Calculated properties

| Compound | Case | Functional | Remark | Result |
|---|---|---|---|---|
| hydroxylated w-ZnO(0001) with a bridging OH density of 5.6 nm⁻² | band of the Mo-O stretch of OH bonded to Mo and Zn (mixed with the skeletal bend at Zn bonded to four O; bend of OH bonded to three Zn; one mode per cell) at the reacting site after the step O-H* + MoO2Cl2 → O-MoO2Cl* + HCl, 1.1 nm² cell | rev-vdW-DF2 | not checked against measurements; the slab has an unscreened polarization field; the product may have lower forms | surface-normal component of the infrared intensity per cell 0.0 km/mol |
| amorphous In2O3 | O atom (of a hydroxyl; neighbours In at 2.16 Å (which has 5 O), In at 2.33 Å (5 O), In at 2.34 Å (6 O); H at 0.967 Å; 0.97 Å from the defect) at interstitial H (charge +1; as a hydroxyl; nearest metals In at 2.7 Å, In at 2.7 Å, In at 2.7 Å, In at 2.8 Å and In at 2.9 Å), 1 eV broadening, energy scale calibrated to ZnO's measured peak | LAK with a full core hole on r²SCAN geometries | such values missed their lab check; a learned potential made the glass | oxygen K-edge XAS onset (0.25 Mb cross-section threshold) 533.24 eV; intensity-weighted mean energy of the O K-edge absorption (528–548 eV) 539.23 eV; position of the 1st of 3 absorption peaks at the O K edge 535.4 eV; O K-edge absorption peak energy (2nd of 3 peaks) 539.0 eV; energy of the 3rd of 3 peaks in the O K-edge XAS spectrum 546.2 eV |
| the gas-phase abstraction BBr3 + CH3 → BBr2 + CH3Br | - | ωB97X-D3(BJ) | - | B–Br bond distance (reacting bond, first reactant) 1.89 Å; Mayer bond order of the first reactant's reacting boron–bromine bond 1.38; B Hirshfeld charge (first reactant) 0.09 e |
| cleavage of the Si–Br bond in SiH(SiH3)2–Br (a cluster model of halogen-etched silicon) by HF in aqueous solution | 3 further explicit waters, etchant at 1 mol/L, direct path with no adduct | ωB97M-V/C-PCM//B3LYP-D4 | this method missed its lab check; the change with temperature is unreliable; rough, as its top isn't a saddle | log10(k_Eyring/s⁻¹) per bond at 80 °C with 1 mol/L etchant 7.0 |
| a 6-layer stack of MoS2 in AbA BcB AbA BcB AbA BcB stacking | sites lettered from the bottom, anions in capitals | HSE06 on r²SCAN+rVV10 geometries | not checked against measurements | valence-band maximum (VBM) at Γ vs. vacuum above the slab -5.762 eV; layer 1 character of the valence-band maximum (bottom layer = 1) 3 %; layer 2 character of the valence-band maximum (bottom layer = 1) 18 %; layer 3 character of the valence-band maximum (bottom layer = 1) 29 %; layer 4 character of the valence-band maximum (bottom layer = 1) 31 %; layer 5 character of the valence-band maximum (bottom layer = 1) 16 % |
| gas-phase reaction CoCp(CO) + SiF(OH)(OSiH3)2 → CoH(OSiF(OSiH3)2)Cp(CO) | second reactant: a molecular model of a silanol beside a fluoride; surface modeled: silica | transition-state theory with Eckart tunneling on PW6B95-D3(BJ)//ωB97X-D3(BJ) | not checked against measurements; needs a change of spin, so may be far slower | log10(k_∞/cm³ molecule⁻¹ s⁻¹) at 100 °C on the singlet surface -30.1; log10(k_∞/cm³ molecule⁻¹ s⁻¹) at 200 °C on the singlet surface -27.6; log10(k_∞/cm³ molecule⁻¹ s⁻¹) at 300 °C on the singlet surface -25.9; log10(k_∞/cm³ molecule⁻¹ s⁻¹) at 400 °C on the singlet surface -24.7 |
| CH3CH2CH3(ads) → CH3CH2CH2(ads) + H(ads) on Si-terminated NbSi2(10-12) | - | rev-vdW-DF2 | not checked against measurements | energy of reaction with all species adsorbed separately -0.40 eV |
| TaCp adsorbed on N-terminated ε-TaN(10-11) | - | rev-vdW-DF2 | - | nearest-neighbour Ta_ads–N_surf distance 2.03 Å; shortest adsorbate-surface Ta-Ta bond length 2.85 Å; nearest-neighbour C_ads–Ta_surf distance 2.67 Å; d_max(Ta-C) within the adsorbate 2.42 Å; maximum C–C bond distance in the adsorbate 1.46 Å |
| monoclinic (P21/c) Hf0.5Zr0.5O2 with Ca on 9.38% of the cation sites and compensating vacancies on 4.69% of the O sites | stress-free, one quasi-random Zr15Hf14Ca3O61 cell | r²SCAN+rVV10 | - | density 7.334 g/cc; effective polar phonon frequency 340 cm-1 |
| amorphous SiO2 with 4.1 OH per nm² | (2,4-dimethylpentadienyl)(ethylcyclopentadienyl)ruthenium adsorbed, 1.45 nm² cell, gas at 10 Pa | transition-state theory on r²SCAN+rVV10 | not checked against measurements; one patch of a glass that a learned potential made; the slab has a lower form | log10 θ_eq of the intact molecule at 250 °C, neglecting reactions -3.4 |
| c-Si | (N_Si–Va_Si) defect complex, net spin 1 μB at charge 0 and 0 μB at charge -1 | r2SCAN | the spin is unsure; such values missed their lab check | Franck–Condon energy E_FC in final charge state 0, from the ground-state geometry of initial charge state -1 0.23 eV; Huang–Rhys factor in charge state 0, starting from the geometry of charge state -1 15; ħΩ (charge 0, 0/-1 configuration coordinate) 15 meV; Franck–Condon energy E_FC in final charge state -1, from the ground-state geometry of initial charge state 0 0.23 eV; Huang–Rhys factor in charge state -1, starting from the geometry of charge state 0 15; ħΩ (charge -1, 0/-1 configuration coordinate) 15 meV |
| amorphous InGaZnO4 (cooled at 270 K/ps) | O atom (neighbours Ga at 1.83 Å (which has 4 O), Zn at 1.93 Å (4 O), In at 2.10 Å (5 O)), defect-free, quenched sample 1, 1 eV broadening, energy scale calibrated to ZnO's measured peak | LAK with a full core hole on r²SCAN geometries | not checked against measurements; a learned potential made the glass | absolute height of the 1st of 2 peaks in the oxygen K-edge absorption spectrum 0.91 Mb; peak absorption cross section at the oxygen K edge (2nd peak out of 2) 1.02 Mb |